{"formula": "fragmentation of surface-bound SiF3CH3 into surface-bound CH3 and SiF3 on the Si-terminated (021) plane of C49-type TiSi2 (a shortest, b longest)", "xc": "harmonic transition-state theory on optB88-vdW//rev-vdW-DF2", "remark": "the same calculation in rev-vdW-DF2 missed its lab check on barriers", "log₁₀ of the forward rate constant kf (s⁻¹) at 200 °C": -8.2, "log₁₀ of the forward rate constant kf (s⁻¹) at 300 °C": -4.8, "log₁₀ of the forward rate constant kf (s⁻¹) at 400 °C": -2.4, "log10 of the reverse reaction rate per site in s⁻¹ at unit coverages and 300 °C": -8.3, "reactive sticking coefficient at 300 °C (log10)": -17.4}
{"formula": "the reaction ring-C5* → CCCCC* on Mo(321)", "case": "ring-C5: a ring of bare carbon atoms", "xc": "harmonic transition-state theory on optB88-vdW//rev-vdW-DF2", "remark": "the same calculation in rev-vdW-DF2 missed its lab check on barriers", "log₁₀ of the forward rate constant kf (s⁻¹) at 200 °C": 9.7, "log₁₀ of the forward rate constant kf (s⁻¹) at 300 °C": 10.3, "log₁₀ of the forward rate constant kf (s⁻¹) at 400 °C": 10.8, "log10 kb(300 °C) in s⁻¹, backward reaction": -6.9}
{"formula": "elementary step CH3CH(CH)CH3* → CH3CH(C)CH3* + H* at the Al/Co-terminated (110) surface of CoAl", "xc": "harmonic transition-state theory on RPBE//rev-vdW-DF2", "log₁₀ of the forward rate constant kf (s⁻¹) at 200 °C": 12.9, "log₁₀ of the forward rate constant kf (s⁻¹) at 300 °C": 12.9, "log₁₀ of the forward rate constant kf (s⁻¹) at 400 °C": 12.9, "log10 of the reverse reaction rate per site in s⁻¹ at unit coverages and 300 °C": 6.1}
{"formula": "conversion of adsorbed Mo(NH3)F3 to adsorbed Mo(NH2)(HF)F2 on Mo/N-terminated β-Mo2N(001)", "xc": "harmonic transition-state theory on RPBE//rev-vdW-DF2", "log₁₀ of the forward rate constant kf (s⁻¹) at 200 °C": 0.8, "log₁₀ of the forward rate constant kf (s⁻¹) at 300 °C": 2.7, "log₁₀ of the forward rate constant kf (s⁻¹) at 400 °C": 4.0, "log10 kb(300 °C) in s⁻¹, backward reaction": 11.2}
{"formula": "dissociation of adsorbed CH3NH2 into CH2NH2* and H* on Si-terminated NbSi2(10-12)", "xc": "harmonic transition-state theory on optB88-vdW//rev-vdW-DF2", "remark": "the same calculation in rev-vdW-DF2 missed its lab check on barriers; the surface itself rearranges", "log₁₀ of the forward rate constant kf (s⁻¹) at 200 °C": -1.2, "log₁₀ of the forward rate constant kf (s⁻¹) at 300 °C": 1.1, "log₁₀ of the forward rate constant kf (s⁻¹) at 400 °C": 2.8}
{"formula": "*BH3 → *BH2 + *H on Ru(0001) predosed with chlorine to 5.9 atoms nm⁻²", "case": "surface cell area 1.02 nm²", "xc": "harmonic transition-state theory on rev-vdW-DF2", "remark": "this method missed its lab check on clean surfaces' barriers", "log₁₀ of the forward rate constant kf (s⁻¹) at 200 °C": 12.0, "log₁₀ of the forward rate constant kf (s⁻¹) at 300 °C": 12.3, "log₁₀ of the forward rate constant kf (s⁻¹) at 400 °C": 12.5, "log10 of the reverse reaction rate per site in s⁻¹ at unit coverages and 300 °C": 9.4}
{"formula": "dissociation of adsorbed MoF5 into MoF4* and F* on Si-terminated Mo3Si(110)", "xc": "harmonic transition-state theory on optB88-vdW//rev-vdW-DF2", "remark": "the same calculation in rev-vdW-DF2 missed its lab check on barriers; further bonds break past the saddle", "log₁₀ of the forward rate constant kf (s⁻¹) at 200 °C": 10.9, "log₁₀ of the forward rate constant kf (s⁻¹) at 300 °C": 11.3, "log₁₀ of the forward rate constant kf (s⁻¹) at 400 °C": 11.6, "reactive sticking coefficient at 300 °C (log10)": 0.0}
{"formula": "elementary step CH3NCH2* → CH3NCH* + H* at the Al/Sc-terminated (111) surface of Al3Sc", "xc": "harmonic transition-state theory on optB88-vdW//rev-vdW-DF2", "remark": "the same calculation in rev-vdW-DF2 missed its lab check on barriers", "log₁₀ of the forward rate constant kf (s⁻¹) at 200 °C": 7.5, "log₁₀ of the forward rate constant kf (s⁻¹) at 300 °C": 8.5, "log₁₀ of the forward rate constant kf (s⁻¹) at 400 °C": 9.2, "log10 of the reverse reaction rate per site in s⁻¹ at unit coverages and 300 °C": 8.1, "reactive sticking coefficient at 300 °C (log10)": 0.0}
{"formula": "the reaction Al(N(CH3)2)* + H* → Al* + HN(CH3)2* on Al/Ni-terminated NiAl(110)", "xc": "harmonic transition-state theory on r2SCAN+rVV10//rev-vdW-DF2", "remark": "the same calculation in rev-vdW-DF2 missed its lab check on barriers; the saddle is only one stage's, and another may be higher; DFT didn't follow the whole path", "log10 of the site-normalized forward rate constant in s⁻¹ at unit coverages, 200 °C": -3.8, "log10 of the site-normalized forward rate constant in s⁻¹ at unit coverages, 300 °C": -0.9, "log10 of the site-normalized forward rate constant in s⁻¹ at unit coverages, 400 °C": 1.0, "log10 of the reverse reaction rate per site in s⁻¹ at unit coverages and 300 °C": 8.9}
{"formula": "loss of one H atom from adsorbed CH2OH to the Co(0001) surface, leaving CHOH* and H*", "xc": "harmonic transition-state theory on rev-vdW-DF2", "remark": "this method missed its lab check on barriers", "log₁₀ of the forward rate constant kf (s⁻¹) at 200 °C": 10.2, "log₁₀ of the forward rate constant kf (s⁻¹) at 300 °C": 10.8, "log₁₀ of the forward rate constant kf (s⁻¹) at 400 °C": 11.2, "log10 of the reverse reaction rate per site in s⁻¹ at unit coverages and 300 °C": 7.1}
{"formula": "the reaction SiH2CH2CHCH2* → CH2CHCH2* + SiH2* on Si-terminated IrSi(011) (axes b < a < c)", "xc": "harmonic transition-state theory on optB88-vdW//rev-vdW-DF2", "remark": "the same calculation in rev-vdW-DF2 missed its lab check on barriers", "log₁₀ of the forward rate constant kf (s⁻¹) at 200 °C": 8.2, "log₁₀ of the forward rate constant kf (s⁻¹) at 300 °C": 9.3, "log₁₀ of the forward rate constant kf (s⁻¹) at 400 °C": 10.1, "log10 of the reverse reaction rate per site in s⁻¹ at unit coverages and 300 °C": 7.3}
{"formula": "dissociation of adsorbed SiHCH3 into adsorbed CH3 and SiH on the Si-terminated NiSi2(111) surface", "xc": "harmonic transition-state theory on rev-vdW-DF2", "remark": "this method missed its lab check on barriers", "log₁₀ of the forward rate constant kf (s⁻¹) at 200 °C": -1.0, "log₁₀ of the forward rate constant kf (s⁻¹) at 300 °C": 1.4, "log₁₀ of the forward rate constant kf (s⁻¹) at 400 °C": 3.0, "log10 of the reverse reaction rate per site in s⁻¹ at unit coverages and 300 °C": -0.6}
{"formula": "reaction Ti(NH2)I* + H* → Ti(NH2)* + HI* on the N/Ti-terminated TiN(100) surface", "xc": "harmonic transition-state theory on RPBE//rev-vdW-DF2", "remark": "no saddle, and the path may rise further", "log10 of the site-normalized forward rate constant in s⁻¹ at unit coverages, 200 °C": -14.0, "log10 of the site-normalized forward rate constant in s⁻¹ at unit coverages, 300 °C": -9.1, "log10 of the site-normalized forward rate constant in s⁻¹ at unit coverages, 400 °C": -5.6, "log10 of the reverse reaction rate per site in s⁻¹ at unit coverages and 300 °C": 13.1}
{"formula": "reaction Ni(EtCp)2* + O* → Ni(cyclo[C(CHCH3)CHCHCHCH])(EtCp)* + OH* on Ni(111)", "xc": "harmonic transition-state theory on RPBE//rev-vdW-DF2", "remark": "the barrier may be too low, as DFT didn't follow the whole path", "log10 of the site-normalized forward rate constant in s⁻¹ at unit coverages, 200 °C": 2.6, "log10 of the site-normalized forward rate constant in s⁻¹ at unit coverages, 300 °C": 4.4, "log10 of the site-normalized forward rate constant in s⁻¹ at unit coverages, 400 °C": 5.6, "log10 of the reverse reaction rate per site in s⁻¹ at unit coverages and 300 °C": 5.4}
{"formula": "the reaction CH2CO* + O* → CHCO* + OH* on W(110)", "xc": "harmonic transition-state theory on optB88-vdW//rev-vdW-DF2", "remark": "the same calculation in rev-vdW-DF2 missed its lab check on barriers", "log10 of the site-normalized forward rate constant in s⁻¹ at unit coverages, 200 °C": -2.9, "log10 of the site-normalized forward rate constant in s⁻¹ at unit coverages, 300 °C": 0.0, "log10 of the site-normalized forward rate constant in s⁻¹ at unit coverages, 400 °C": 2.0, "log10 of the reverse reaction rate per site in s⁻¹ at unit coverages and 300 °C": 5.5}
{"formula": "dissociation of adsorbed Al(CH3)2ClF into adsorbed Al(CH3)ClF and CH3 on the Al-terminated Al3Ti(110) surface", "xc": "harmonic transition-state theory on rev-vdW-DF2", "remark": "this method missed its lab check on barriers", "log₁₀ of the forward rate constant kf (s⁻¹) at 200 °C": 2.2, "log₁₀ of the forward rate constant kf (s⁻¹) at 300 °C": 3.8, "log₁₀ of the forward rate constant kf (s⁻¹) at 400 °C": 5.0, "log10 of the reverse reaction rate per site in s⁻¹ at unit coverages and 300 °C": 2.6}
{"formula": "reaction AlCpCl2* → AlCl2* + (Cp)* on Al/Rh-terminated RhAl(110)", "xc": "harmonic transition-state theory on rev-vdW-DF2", "remark": "this method missed its lab check on barriers", "log₁₀ of the forward rate constant kf (s⁻¹) at 200 °C": 9.9, "log₁₀ of the forward rate constant kf (s⁻¹) at 300 °C": 10.5, "log₁₀ of the forward rate constant kf (s⁻¹) at 400 °C": 10.9, "log10 of the reverse reaction rate per site in s⁻¹ at unit coverages and 300 °C": 9.7, "reactive sticking coefficient at 300 °C (log10)": 0.0}
{"formula": "dissociation of cyclo[C(CH2CH3)(SiI2)CHCHCHCH]* into cyclo[C(CH2CH3)(SiI)CHCHCHCH]* and I* on the Ni-terminated (100) slab of δ-Ni2Si (b < a < c)", "xc": "harmonic transition-state theory on r2SCAN+rVV10//rev-vdW-DF2", "remark": "the same calculation in rev-vdW-DF2 missed its lab check on barriers", "log₁₀ of the forward rate constant kf (s⁻¹) at 200 °C": 10.0, "log₁₀ of the forward rate constant kf (s⁻¹) at 300 °C": 10.4, "log₁₀ of the forward rate constant kf (s⁻¹) at 400 °C": 10.7, "log10 of the reverse reaction rate per site in s⁻¹ at unit coverages and 300 °C": 3.8}
{"formula": "loss of one H atom from adsorbed CCH2CHC to the Ir(111) surface, leaving CCHCHC* and H*", "xc": "harmonic transition-state theory on optB88-vdW//rev-vdW-DF2", "remark": "the same calculation in rev-vdW-DF2 missed its lab check on barriers", "log₁₀ of the forward rate constant kf (s⁻¹) at 200 °C": 4.8, "log₁₀ of the forward rate constant kf (s⁻¹) at 300 °C": 6.3, "log₁₀ of the forward rate constant kf (s⁻¹) at 400 °C": 7.3, "log10 of the reverse reaction rate per site in s⁻¹ at unit coverages and 300 °C": 4.3}
{"formula": "reaction SiF3CH3(a) → SiF2CH3(a) + F(a) on PtSi(011), Si termination, b < a < c axis convention", "xc": "harmonic transition-state theory on r2SCAN+rVV10//rev-vdW-DF2", "remark": "the same calculation in rev-vdW-DF2 missed its lab check on barriers", "log₁₀ of the forward rate constant kf (s⁻¹) at 200 °C": 2.2, "log₁₀ of the forward rate constant kf (s⁻¹) at 300 °C": 3.9, "log₁₀ of the forward rate constant kf (s⁻¹) at 400 °C": 5.1, "log10 of the reverse reaction rate per site in s⁻¹ at unit coverages and 300 °C": -5.8, "reactive sticking coefficient at 300 °C (log10)": -8.9}
{"formula": "dissociation of adsorbed Al(CH3)BrCl into adsorbed AlBrCl and CH3 on the Al-terminated Al3Ta(110) surface", "xc": "harmonic transition-state theory on RPBE//rev-vdW-DF2", "remark": "the saddle has no imaginary mode on a rigid slab", "log₁₀ of the forward rate constant kf (s⁻¹) at 200 °C": 4.0, "log₁₀ of the forward rate constant kf (s⁻¹) at 300 °C": 5.5, "log₁₀ of the forward rate constant kf (s⁻¹) at 400 °C": 6.5, "log10 of the reverse reaction rate per site in s⁻¹ at unit coverages and 300 °C": 9.1, "reactive sticking coefficient at 300 °C (log10)": -2.3}
{"formula": "the reaction CH2CCH* → CHCCH* + H* on N-terminated ε-TaN(10-11)", "xc": "harmonic transition-state theory on optB88-vdW//rev-vdW-DF2", "remark": "the same calculation in rev-vdW-DF2 missed its lab check on barriers", "log₁₀ of the forward rate constant kf (s⁻¹) at 200 °C": -3.3, "log₁₀ of the forward rate constant kf (s⁻¹) at 300 °C": -0.4, "log₁₀ of the forward rate constant kf (s⁻¹) at 400 °C": 1.8, "log10 of the reverse reaction rate per site in s⁻¹ at unit coverages and 300 °C": 1.7}
{"formula": "the reaction MoOCl2* → MoOCl* + Cl* on Si-terminated tetragonal MoSi2(112)", "xc": "harmonic transition-state theory on RPBE//rev-vdW-DF2", "log₁₀ of the forward rate constant kf (s⁻¹) at 200 °C": 12.3, "log₁₀ of the forward rate constant kf (s⁻¹) at 300 °C": 12.4, "log₁₀ of the forward rate constant kf (s⁻¹) at 400 °C": 12.5, "log10 of the reverse reaction rate per site in s⁻¹ at unit coverages and 300 °C": 2.7}
{"formula": "elementary step SiCl2N(CH3)2* → SiClN(CH3)2* + Cl* at the Co/Si-terminated (100) surface of CoSi", "xc": "harmonic transition-state theory on RPBE//rev-vdW-DF2", "log₁₀ of the forward rate constant kf (s⁻¹) at 200 °C": 5.5, "log₁₀ of the forward rate constant kf (s⁻¹) at 300 °C": 6.8, "log₁₀ of the forward rate constant kf (s⁻¹) at 400 °C": 7.7, "log10 of the reverse reaction rate per site in s⁻¹ at unit coverages and 300 °C": 8.4}